Computed values

As on Si's site near the interface of pseudomorphic Si0.75Ge0.25 on Si(001), 2.1 Å from the interface 1 plane, in Si0.75Ge0.25, coordinated to 4 Si by HSE (remark: one site in one model; shallow levels aren't counted) => q (E_VBM ≤ E_F ≤ E_CBM, Si0.75Ge0.25) 1 e
SiO2 on Si0.75Ge0.25(001) pseudomorphic to Si, Si dangling bond (backed by two Si and one Ge, a centre of the Pb family) with added SH near the interface, 0.9 Å from interface 1 on the Si0.75Ge0.25 side by r²SCAN (remark: one site in one model; shallow levels aren't counted; a lower structure may be missing; its depth differs with its charge) => q (E_VBM ≤ E_F ≤ E_CBM, Si0.75Ge0.25) 0.00 e